r2SCAN run on ZrTiNbN3 [C2/c], (010) surface, 4.7 Å film finished: E_vac − E_F = 2.92 eV
HSE06 run on Sr2Hf3O8 [C2/m], Se substituting for O (site 2 of 3), 1 in 16 finished: cell length a = 12.27 Å, b = 6.626 Å, lattice parameter c = 5.481 Å, ⟨d_NN⟩ (dopant site, 2-fold coordination) = 2.634 Å, volumetric strain based on volume per atom = 3.835 %
HSE06 run on ordered Cd₀.₇₅Hg₀.₂₅Se₀.₇₅S₀.₂₅ [#38] finished: effective mass of electrons = 0.09 m0
HSE06 run on Bi [P63/mmc], neutral Bi vacancy, 32-atom cell, from the pure elements (remark: doubtful: it includes the strain energy of another functional's geometry) finished: formation enthalpy = 1.48 eV; vs observed: Bi (rhombohedral, R-3m): vacancy formation energy 0.35 eV
rVV10 run on W3VS4Te4 [P3m1] finished: DOS spin polarization near E_F = -15.25 %, max. atomic spin moment m_s = 0.797 μB
MACE-MPA-0 (machine-learned potential) run on Al₂NP(112̄0) surface [#160], d_slab = 8.7 Å finished: surface energy per unit area = 0.62 J/m2
HSE06 run on CuInTe2 [Pmn21], (100) surface, 11.0 Å film finished: IP = 5.15 eV
r²SCAN+SOC run on Pd₄CuAl₃(110) surface [#123], d_slab = 6.4 Å finished: electronic DOS in a window of about ±0.2 eV centered on the Fermi energy = 0.368 states/eV per atom
TASK run on In2Po5 [C2/m] finished: effective mass of electrons = 0.26 m0
HSE06 run on SrZrO3 [Pnma], Bi substituting for Zr, 1 in 8 finished: calculated largest eigenvalue gap in the neighborhood of the Fermi level = 2.051 eV, calculated energy separation between the highest filled and lowest empty states = 0.000 eV
MS1 run on Ti₃Mo₁₃ [#38], neutral Mo-on-Ti antisite (next to 11 Mo and 3 Ti), simulation box of 32 atoms finished: electronic DOS in a window of about ±0.4 eV centered on the Fermi energy = 0.576 states/eV per atom
PBEsol run on BaNb₂O₆ [#55], Re on the Nb site, 1/8 substitution (remark: doubtful: the moment doesn't fit the electron count, so bands are partly filled on this k-mesh) finished: total magnetic moment per cell = 1.333 μB, max. atomic spin moment m_s = 0.592 μB
r²SCAN+D3(BJ)-ATM run on Cs₃IrF₆ [#12], neutral interstitial F, simulation box of 30 atoms finished: total magnetic moment per cell = 1 μB
HISS run on B₂NP(100) surface [#115], d_slab = 10.1 Å finished: IP = 5.71 eV
r2SCAN run on Cd2Hg4Se3Te3 [Cm], In substituting for Hg (next to 2 Se and 2 Te), 1 in 12 (remark: doubtful) finished: substitutional energy = -0.43 eV
r2SCAN run on TiNb₂Mo(110) surface [#225], d_slab = 4.5 Å finished: electronic DOS in a window of about ±0.2 eV centered on the Fermi energy = 1.334 states/eV per atom
HSE06 run on NiPSe₃ [#12], two-dimensional (2D) nanosheet, 1 monolayer (remark: not the ground state; doubtful: it includes the strain energy of another functional's geometry) finished: formation energy from the elements = -0.43 eV atom⁻¹
SevenNet-l3i5 (machine-learned potential) run on Sc₅CoGa₄ [#123] finished: formation energy from the elements = -0.59 eV atom⁻¹
HSE06@PBE run on Rb2SiF6 [Fm-3m], (110) surface, 11.9 Å film finished: calculated bandgap = 8.71 eV
r²SCAN+rVV10 run on alpha-LiMgN(110) surface [#216], d_slab = 8.8 Å finished: IP = 4.29 eV
MS1 run on V₂Ir₃Pt₃ [#187], Mo on the vanadium site (site 2 of 2), 1/6 substitution (remark: doubtful: it includes the strain energy of another functional's geometry) finished: substitutional energy = 0.98 eV
optB88-vdW run on Ba₂Se₃(010) surface [#2], d_slab = 19.6 Å finished: IP = 3.66 eV
PET-OMat-S (machine-learned potential) run on La₅Si₂Te [#69], neutral Te vacancy, 32-site supercell, all Δμ = 0 relative to the elemental phases finished: formation enthalpy = 3.83 eV
r2SCAN run on Pt₅Sn [#12], neutral Pt vacancy (site 3 of 3), supercell of 36 atoms, under platinum-rich conditions finished: formation enthalpy = 0.41 eV